Calculated properties

DFT (PBE) gives the (110) surface of Fe3Co2Pt (space group P4/mmm) (7.8 Å film) a specific surface energy of 2.22 J m-2. DFT (LDA) predicts that a Sc_Sn center in Pb2SnTiO6 (space group P4mm) (1 in 4) has a theoretical largest eigenvalue gap in the neighborhood of the Fermi level of 2.316 eV and a theoretical occupied-unoccupied gap of 0.000 eV. HSE06@PBE predicts that a sheet of Bi3SbTe6 (space group Pm) (1 layer) has an ionisation energy of 5.43 eV. HSE06@PBE predicts that a (010)-oriented InGaN2 surface (space group Pmc21) (11.8 Å film) has an EA of 4.56 eV. hybrid DFT (HSE06) predicts that a sheet of BiSbTe3 has a theoretical largest eigenvalue gap in the neighborhood of the Fermi level of 1.169 eV and a theoretical occupied-unoccupied gap of 1.169 eV. DFT (PBEsol) predicts that a (001)-oriented lead fluoride surface (space group P41212) (8.0 Å film) has an EA of 2.02 eV. optB88-vdW gives MgVCrO4 (space group Imma) a maximum local spin moment of 2.637 Bohr magnetons. DFT (PBEsol) gives Al4As3PO16 (space group I-4) a conduction-band effective mass of 0.67 mₑ.